Computed values

Task: estimate the r2SCAN+rVV10 with HSE06 band edges result for SiC(110) [F-43m] covered by hexagonal Mg(10-11) (remark: this method failed a lab check: a barrier's change between two metals on one substrate).
Answer: electron barrier 0.81 eV and hole barrier 1.41 eV
When Mg on SiC (6H) is measured, the Schottky barrier for electrons is 0.3 eV (n-type, Si-face, I-V).

Q: What does r2SCAN+rVV10 with HSE06 band edges give for hexagonal MoSe2(0001) covered by TiSi2(001) [Cmcm] (remark: this method failed a lab check: a barrier's change between two metals on one substrate)?
A: The electron barrier is 0.44 eV and the hole barrier is 0.96 eV.

Task: estimate the r2SCAN+rVV10 with HSE06 band edges result for orthorhombic BaTiO3(100) covered by cubic NiMnSb(100) (remark: this method failed a lab check: a barrier's change between two metals on one substrate).
Answer: electron barrier 0.79 eV and hole barrier 2.72 eV

Q: What does r2SCAN with HSE06 band edges give for diamond(111) covered by Y3Si5 (remark: this method failed its lab check)?
A: The electron barrier is 4.01 eV and the hole barrier is 1.29 eV.

Q: What does r2SCAN+rVV10 with HSE06 band edges give for trigonal Li2ZrF6(10-10) covered by trigonal Sc2C(01-11) (remark: this method failed a lab check: a barrier's change between two metals on one substrate)?
A: The electron barrier is 0.80 eV and the hole barrier is 8.19 eV.

Task: estimate the r2SCAN meta-GGA result for In substituting for Si at the TiSi(101)/Si(001) interface (1.69×10¹⁴/cm²) (remark: an idealized interface; this method failed its lab check).
Answer: electron barrier 0.46 eV and hole barrier 0.32 eV

Q: What does r2SCAN+rVV10 with HSE06 band edges give for CuAu(101) on NaCl(001) (rock salt structure)?
A: The electron barrier is 3.27 eV.

Task: estimate the r2SCAN+rVV10 with HSE06 band edges result for Fm-3m Fe3Si(100) on P4/nmm BaZrN2(001) (remark: this method failed a lab check: a barrier's change between two metals on one substrate).
Answer: electron barrier 0.07 eV and hole barrier 1.91 eV

Q: What does r2SCAN with HSE06 band edges give for NbO on GaN(000-1) (remark: this method failed its lab check)?
A: The electron barrier is 1.02 eV and the hole barrier is 2.14 eV.

Q: What does r2SCAN with HSE06 band edges give for SiGe(100) covered by Ti2AlC (remark: this method failed its lab check)?
A: The electron barrier is 0.53 eV and the hole barrier is 0.51 eV.

Task: estimate the r2SCAN+rVV10 with HSE06 band edges result for Nb2O5(100) (B-type pentoxide structure) with a Tl(0001) overlayer.
Answer: electron barrier 0.33 eV

Q: What does r2SCAN with HSE06 band edges give for α-Ga2O3(0001) covered by ScNi5 (remark: this method failed its lab check)?
A: The electron barrier is -0.30 eV and the hole barrier is 4.93 eV.

Q: What does r2SCAN+rVV10 with HSE06 band edges give for PbWO4(101) (scheelite structure) with a Tl(0001) overlayer?
A: The electron barrier is 1.53 eV.

Task: estimate the r2SCAN+rVV10 with HSE06 band edges result for tetragonal MgF2(100) covered by tetragonal Nb5Si3(110) (remark: this method failed a lab check: a barrier's change between two metals on one substrate).
Answer: electron barrier 2.27 eV and hole barrier 7.36 eV

Task: estimate the r2SCAN+rVV10 with HSE06 band edges result for cubic CdS(110) covered by cubic Ta3Al2C(110) (remark: this method failed a lab check: a barrier's change between two metals on one substrate).
Answer: electron barrier -0.11 eV and hole barrier 2.22 eV

Q: What does r2SCAN+rVV10 with HSE06 band edges give for cubic ScN(100) covered by hexagonal Zr(10-10) (remark: this method failed a lab check: a barrier's change between two metals on one substrate)?
A: The electron barrier is -0.18 eV and the hole barrier is 1.10 eV.